Calculated properties

r2SCAN gives CdZnSiS4 in I-4 an energy of formation of -0.83 eV/atom.
r²SCAN+rVV10 predicts that ZnGa2GeAs4 in I-42m, no. 121 has a volume of 22.4 Å³/atom.
r2SCAN gives Ca3Sc4O8 in Cmcm, no. 63 a contrast of the reflectance between polarisations at 633 nm of 28 points, a mean ε2 of the transitions between bands from 800 to 2500 nm of 8.8, a mean absorption of a small sphere in water from 700 to 1350 nm of 36.2 μm² per μm³ and a mean absorption of a small sphere in water from 400 to 700 nm of 10.9 μm² per μm³.
r²SCAN+rVV10 gives an Ag3SnGe3SiP6(101) slab in I222, no. 23 (remark: may be polar) a surface energy of 1.05 J/m2.
r²SCAN+rVV10 predicts that CuAlOTe in P4/nmm, no. 129 has a density of 6.24 g/cm³, an energy above competing phases of 446 meV/atom, a cohesive energy of 4.41 eV/atom and a states at Fermi level of 0.24 per eV per atom.
DD-r²SCANH with spin-orbit coupling predicts that NaCaI3 in R3c, no. 161 has an excess of the least direct gap over the band gap by DD-r2SCANH of 0.00 eV.
r2SCAN predicts that PdAsP in Cc, no. 9 has a shear modulus of 55 GPa and a Young's modulus of 140 GPa.
r2SCAN gives a Sr4Ta3VO12(110) slab in P4/mnc, no. 128 a surface energy of 1.31 J/m2.
r²SCAN+rVV10 predicts that AcTa2O6 in Pmma, no. 51 has an energy of formation of -3.29 eV/atom.
r2SCAN gives YSc2Ti3B12 in P6/mmm, no. 191 a density of 4.35 g/cm³, an energy above competing phases of 27 meV/atom, a cohesive energy of 6.50 eV/atom and a states at Fermi level of 0.25 per eV per atom.
G₀W₀@r²SCAN gives rhombohedral HgTiO3 in R3c, no. 161 a calculated excess of the least direct gap over the band gap by G0W0, before the exciton of 0.00 eV.
r2SCAN gives NaCuF4 in I4/mcm, no. 140 a net moment of 0.00 μB/atom.